| Crystal | Symmetry | Method | Result |
|---|---|---|---|
| HgCa₂SSe₂ | Cmc2₁, No. 36 | DFT (PBEsol) | volume per atom 28.8 Å³/atom |
| LaTe₂ | C2/m, No. 12 | r2SCAN meta-GGA | wavenumber of the lowest-lying optical phonon at the Brillouin zone centre (negative if imaginary) 42.30 cm^-1 |